Within r²SCAN, Y3Ni3Zn [Cmcm] is found to have a net magnetization of 0.00 μB/atom. Within r2SCAN+rVV10, CdAlAsSe [R3m] is found to have a mean atomic volume of 25.1 A^3/atom. Within RPBE, the (10-10) surface of ZrZn3 [P63/mmc] (slab: large) is found to have a RPBE Ead(OH) of -0.42 eV. BaAg3Zn2 [Cmcm] was studied in r2SCAN+rVV10, where its bulk modulus equals 61 GPa. LiZn2GaSe4 [I-42m] was studied in r²SCAN, where its heat of formation equals -0.95 eV per atom. Within r2SCAN+rVV10, a (111)-oriented ScZr2In surface [P4/mmm] is found to have an E_vac − EF of 4.04 eV. Within r²SCAN, FeBe12 [I4/mmm] is found to have a bulk modulus of 120 GPa. a (001)-oriented Fe2Ga3 surface [I4/mmm] was studied in r²SCAN, where its surface energy equals 1.05 J/m². Within r²SCAN, Pb2Tb2O7 [Fd-3m] is found to have a bulk modulus of 161 GPa. Bi7Ge8NbTe20 [Cm] was studied in r2SCAN+rVV10, where its shear modulus equals 17 GPa and its Young's modulus E equals 44 GPa. Within r²SCAN, GaZr3Te3 [P21/m] is found to have a net magnetization of 0.00 μB/atom. Within HSE, ordered AlAs0.5P0.5 [P-4m2] is found to have a calculated smallest valence-to-conduction band separation at the same k-point of 2.12 eV.